First-principles data

formula & space group & method & product of resistivity and electron mean free path along the c direction [10⁻¹⁶ Ω m²] \\
\hline
CaCu$_{2}$Si$_{2}$ & I4/mmm & DFT (PBEsol) & 9.593 \\